Computed values

## CdZn<sub>2</sub>S<sub>2</sub>Te (11-20) (P3m1, #156), 4.1 Å thick layer
DFT-HSE06 results
computed band gap: 3.28 eV